Computed values

Calculations on Na_Ga in alpha-gallium(III) oxide (μ_i = μ_i(pure element) for every species) with HSE06 (remark: not checked against measurements) yield a ΔE_f(q = -1) with the Fermi energy at the VBM of 7.15 eV and a ΔE_f(q = -2) with the Fermi energy at the VBM of 8.42 eV. Calculations on the reaction CuH* + H* → Cu* + H2* on Al-terminated θ-CuAl2(001) with harmonic transition-state theory on RPBE//rev-vdW-DF2 (remark: the surface itself rearranges; the saddle is only one stage's, and another may be higher; DFT didn't follow the whole path) yield a base-10 logarithm of the per-site reverse rate constant in s⁻¹ at 300 °C and unit coverages of 7.7. Calculations on the reactant complex of the gas-phase oxidative addition RhCl(PF3) + N2H4 → Rh(NH2)2Cl(PF3) (triplet) with PW6B95-D3(BJ)//ωB97X-D3(BJ) (remark: not checked against measurements) yield a ΔH(298 K) relative to separated reactants of -99.2 kJ/mol. Calculations on Cl₂ adsorption complex on hydroxylated rutile SnO₂(110) (4.7 terminal OH/nm², 4.7 bridging OH/nm²) (adsorbed without dissociation, 0.78/nm²) with ωB97M-V//r2SCAN+rVV10 (remark: not checked against measurements; depends on the slab's thickness) yield an E_ads (negative for stable adsorption) of -0.31 eV. Calculations on As on Si's site next to a vacancy of O in alpha-quartz SiO2 (P3221) (net spin 1 μB at charge +2 and 0 μB at charge +1, in a metastable form at charge +1) with r²SCAN (remark: it has rearranged away from the named sites; an unsure charge correction; such barriers missed their lab check, and real ones can be far lower) yield a classical h⁺ capture barrier (CCD curve crossing, q_initial = +1) of 0.17 eV. With PBEsol on r2SCAN+rVV10 geometries, we obtain for perovskite SrSnO3 ((110) film at -2% biaxial strain, space group Pnma, pseudocubic axes a ≤ b) (remark: this method missed its lab check) an optical relative permittivity parallel to a of 4.38, an ε_∞ (E ∥ b) of 4.38 and a high-frequency relative permittivity parallel to the c axis of 4.32. With PBEsol on rescaled r2SCAN geometries, we obtain for a free-standing 1.1 nm thick (111) film of Rh (Fm-3m) (5 atomic layers, with 8 H atoms/nm² adsorbed in an ordered layer on the top face) (remark: not checked against measurements) an E_ads per H atom (vs. ½ H₂, negative = exothermic, ZPE excluded) of -0.74 eV. With LAK on r2SCAN geometries, we obtain for an O atom (bonded to 3 In and 1 Zn; to 3 In and 2 Zn without the defect; 3.16 Å from the defect) at an O vacancy (charge 0; the missing O was bonded to 2 In and 2 Zn; nearest metals In at 1.4 Å, Zn at 2.0 Å, Zn at 2.0 Å, Zn at 3.3 Å and Ga at 3.3 Å) in non-crystalline InGaZnO₄ formed by cooling at 270 kelvin per picosecond (remark: such values missed their lab check; a learned potential made the glass; the structure isn't a minimum in HSE06; includes a lasting rearrangement of the glass) a ¹⁷O NMR quadrupolar coupling parameter C_Q of -1.67 MHz. Calculations on polar orthorhombic ZrO₂ (space group 29) with cation-site Gd at 6.25% and compensating O vacancies on 1.56% of the O sublattice ((001) film, +2% biaxial strain, Zr₃₀Gd₂O₆₃ SQS cell, homogeneous polarization switching via the tetragonal phase) with r2SCAN+rVV10 (remark: the tetragonal structure is no minimum here, so the path may pass by others; 4f levels left out) yield a saddle-point volume per cation site of 35.40 Å3 and a theoretical electronic band gap (at the transition state) of 4.15 eV. With r²SCAN, we obtain for an O atom (bonded to 1 In and 2 Zn; to 1 In and 3 Zn without the defect; 2.42 Å from the defect) at interstitial H (charge -1; as a hydroxyl; nearest metals Zn at 2.4 Å, Zn at 2.6 Å, Zn at 2.6 Å, Ga at 2.7 Å and In at 2.7 Å) in amorphous In-Ga-Zn-O (In:Ga:Zn = 1:1:4) (remark: such values missed their lab check; a learned potential made the glass; the structure isn't a minimum in HSE06; it may ionize in a larger cell; metals trap two of the electrons, and in HSE06 such forms are almost never as stable as charge +1) a ¹⁷O NMR quadrupolar coupling parameter C_Q of -3.43 MHz and an electric-field-gradient (EFG) asymmetry η of 0.87. Calculations on the reaction Mg* + PMe3(g) → Mg(PMe3)* at a top Mg atom (originally bonded to 5 Cl) on MgCl2(10-14) (1.56 nm² cell) with r2SCAN+rVV10 (remark: not checked against measurements) yield a ΔE_rxn for the ligand-uptake step of -1.11 eV. With r2SCAN+rVV10, we obtain for an N atom (bonded to 2 C and Si) of intact adsorbed SiH3(NiPr2) on Ru(0001), with a quarter layer of O in hcp hollows (2×2) (coverage 0.99 per nm²) (remark: at best metastable, as a reacted form is lower) a N-C bond length (min) of 1.47 Å, a max. N-C bond distance of 1.48 Å, a nitrogen–silicon bond length of 1.70 Å and a height z (z = 0 at the top heavy atom of the adsorbate-free surface) of 3.0 Å. With HSE06, we obtain for the Σ17 (530)[001] symmetric tilt grain boundary in diamond-cubic Si (remark: not checked against measurements) an interfacial work of separation of 2.66 J/m². Calculations on the reaction H* + Cl* → HCl(g) (recombinative desorption) at the two atoms of one dimer (Si-H and Ge-Cl) on otherwise H-covered Si(001) with a (2×1) reconstruction (2.36 nm² supercell) with HSE06-D3(BJ)//r2SCAN+rVV10 with a CCSD(T) cluster correction (remark: r2SCAN+rVV10 missed its lab check on barriers; no saddle was found) yield an activation barrier of 2.46 eV. Calculations on the reaction C6H6N* + H2 → aniline + H* at a full inhibitor layer of aniline (bound by aniline → C6H6N* + ½ H2; 2.6 per nm²) on bare (110) face of molybdenum (surface cell area 1.54 nm²) with r2SCAN+rVV10 yield a Bader charge of the reacting N atom at the transition state of -1.10 e. Calculations on the gas-phase reaction InH2(vinyl) → InH3 + C2H2 with transition-state theory on ωB97M-V//PBE0-D3(BJ) (remark: not checked against measurements) yield a log10 of the first-order rate coefficient at the high-pressure limit, in s⁻¹, at 200 °C of -10.5, a log10 of the first-order rate coefficient at the high-pressure limit, in s⁻¹, at 300 °C of -6.3 and a log10 of the first-order rate coefficient at the high-pressure limit, in s⁻¹, at 400 °C of -3.4. With r2SCAN on HSE06 geometries, we obtain for Feᵢ in 4H-silicon carbide (#186) (polytype: 4H, defect charge: -1, total spin: 1/2, approx. defect point group: C1) a summed spin population Σρ(C) of 0.16 electrons, a summed spin population Σρ(Fe) of 0.85 electrons and a summed spin population Σρ(Si) of -0.01 electrons. Calculations on Asᵢ in tetragonal magnesium fluoride with DD-RSH-CAM (remark: a lower state may be missing; the host's gap may be too wide; this method missed its lab check) yield an acceptor ionization energy (0/-1) of 10.30 eV, an E_CBM - E(0/-1) of 3.90 eV, an E(-1/-2) - E_VBM of 11.33 eV, an E_CBM - E(-1/-2) of 2.88 eV, an E(-2/-3) - E_VBM of 11.98 eV and an E_CBM - E(-2/-3) of 2.23 eV. With r²SCAN, we obtain for polar orthorhombic ZrO₂ (space group 29) with cation-site Sc at 6.25% and compensating O vacancies on 1.56% of the O sublattice ((111) film, ε_xx = ε_yy = -2%, single SQS cell (Zr₃₀Sc₂O₆₃), lowest unconstrained switching pathway found, 32 f.u. switched) (remark: not checked against measurements; its saddle is one of uniform reversal) an energy barrier for polarization reversal of 17.2 meV per formula unit. With PBEsol on r2SCAN+rVV10 geometries, we obtain for the 180° DW on (10-10) in wurtzite-type Zn₀.₆₆₇Mg₀.₃₃₃O (IDB* (zigzag) domain wall, one random supercell of 216 sites, no configurational averaging) (remark: not checked against measurements) a domain wall energy density of 153 mJ/m² and a mean areal energy barrier for flat-wall motion over one step of 208 mJ/m². Calculations on Fᵢ in zinc-blende cadmium sulphide (#216) with r2SCAN with HSE06 band edges (remark: a lower state may be missing) yield an E(+1/-1) - E_VBM of 0.34 eV and an E_CBM - E(+1/-1) of 1.76 eV. Calculations on a vacancy of O at the 180° domain wall on (100) in polar orthorhombic (Pca21) ZrO2 (with the tetragonal pattern kept and the polar layers in register, charge 0, defect at (0.25, 0.75, 0.25) of the non-polar parent's cell, 3-fold O site, one defect per 51 Å² of wall, wall moving with oxygen staying in its cation tetrahedron) with r2SCAN on r2SCAN+rVV10 geometries (remark: not checked against measurements; depends on the cell's width) yield a domain-wall motion barrier without the defect, for the same wall area of 0.182 eV. Calculations on gaseous ZnMe(CH2tBu) (name: methyl(neopentyl)zinc) with ωB97M-V//ωB97X-D3(BJ) yield a cation energy change on optimisation from the neutral molecule's geometry of -0.52 eV. Calculations on the Si–O cleavage reaction of Si(OH)₃-OH with HF₂⁻ (solvent: water) (plus 3 explicit H2O, etchant conc. 1 M, proceeding associatively) with LC-ωPBE-D3(BJ)/SMD//B3LYP-D4 (remark: this method missed its lab check) yield a Gibbs free energy of the reactant complex relative to the separated reactants at 25 °C of 11.2 kJ/mol, a ΔG‡(TS1) vs. separated reactants (Si–F formation + H transfer, 25 °C) of 55.4 kJ/mol, a ΔG of the first intermediate (adduct) vs. separated reactants at 25 °C of 32.9 kJ/mol, a free energy at 25 °C of the second activated complex (2 hydrogen transfers) relative to the sum of the individual reactant free energies of 39.8 kJ/mol, a Gibbs free energy of the second intermediate (adduct) relative to the separated reactants at 25 °C of 31.1 kJ/mol and a G_rel of the 3rd TS (Si-O bond-breaking step, T = 25 °C, zero at isolated reactants) of 37.6 kJ/mol.